| compound | space group | case | functional | remark | substitution energy [eV] |
|---|---|---|---|---|---|
| Mg2Mn2N | Cmmm | Cu substituting for Mn (12-fold site), 1 in 12 | GGA-PBEsol | doubtful: it includes the strain energy of another functional's geometry | -1.3 |
| scandium indium gallium oxide ScInGa2O6 | P-3m1 | Al_Ga, sublattice concentration 1/6 | PET-OMat-S (machine-learned potential) | - | -2.9 |
| Ga2NP | P-4m2 | S substituting for N, 1 in 8 | PBE+D3 | doubtful: it includes the strain energy of another functional's geometry | -1.0 |
| TaTi3Si4 | Pmmm | Zr substituting for Ta, 1 in 4 | r²SCAN | - | -0.5 |
| Al7P2As2Sb3 | Cm | Se_As (site 1 of 2), sublattice concentration 1/6 | GGA-PBEsol | - | 0.2 |
| calcium copper oxide CaCuO2 | P4/mmm | Y_Ca, sublattice concentration 1/8 | WC | doubtful: it includes the strain energy of another functional's geometry | -2.2 |
| 2H-SiC | - | N_C, +1.5% biaxial strain in the (0001) plane, 1/18 doping | GGA-PBE | doubtful | 0.6 |
| ordered AlP0.5As0.5 | R3m | Bi_As, sublattice concentration 1/13 | PBE+D3(BJ) | doubtful: it includes the strain energy of another functional's geometry | 1.8 |
| lithium tin chloride LiSnCl3 | R3c | Mg_Li, sublattice concentration 1/6 | GGA-PBE | - | 1.3 |
| Li2AuCd | Fm-3m | Ag substituting for Cd, 1 in 8 | AM05 | doubtful: it includes the strain energy of another functional's geometry | 0.1 |
| gallium aluminum arsenide GaAl5As6 | Pmm2 | P_As (site 1 of 4), sublattice concentration 1/12 | GGA-PBE | - | -0.2 |
| gallium telluride Ga2Te5 | I4/m | Ge_Ga, sublattice concentration 1/8 | DFT-LDA | - | 1.1 |
| scandium indium gallium oxide ScIn2GaO6 | R3 | Sn_Ga, sublattice concentration 1/4 | PET-OMat-S (machine-learned potential) | - | 0.9 |
| In3Ga4P5As2 | Cm | Se_As (next to 3 Ga and 1 In), sublattice concentration 1/4 | SevenNet-l3i5+D3(BJ) (machine-learned potential) | - | -0.5 |
| hexagonal magnesium boronitride | - | Zn-on-B substitution, substituted fraction x = 1/8 | r²SCAN | doubtful: it includes the strain energy of another functional's geometry | 3.9 |
| niobium cobalt telluride NbCoTe2 | - | Ni_Co in a sheet, sublattice concentration 1/8 | r²SCAN | doubtful: it includes the strain energy of another functional's geometry | -0.6 |
| PbSnSTe | R3m | Ga substituting for Pb, 1 in 7 | DFT-LDA | doubtful: it includes the strain energy of another functional's geometry | 0.4 |
| BAs | - | O substituting for As in a sheet, 1 in 16 | GGA-PBEsol | - | -0.3 |
| Ga2PAs | P3m1 | S substituting for P, 1 in 9 | PET-OMat-S (machine-learned potential) | - | 0.0 |
| ordered Mg0.25Zn0.75O | P3m1 | Bi_Mg, sublattice concentration 1/4 | DFT-LDA | - | 5.8 |
| tantalum niobium carbide TaNb2C3 | P-3m1 | Ti_Nb, sublattice concentration 1/8 | PET-MAD-S 1.6 (machine-learned potential) | - | -0.9 |
| Mg2Zn5O7 | R3m | Y substituting for Mg (site 2 of 2), 1 in 6 | GGA-PBEsol | doubtful: it includes the strain energy of another functional's geometry | -0.5 |
| ordered Ge1.5Si1.5N4 | C2 | Al_Si (site 1 of 2), sublattice concentration 1/6 | DFT-LDA | doubtful: it includes the strain energy of another functional's geometry | 0.9 |
| Al2NP | P3m1 | Ge substituting for P, 1 in 9 | GGA-PBEsol | - | 2.1 |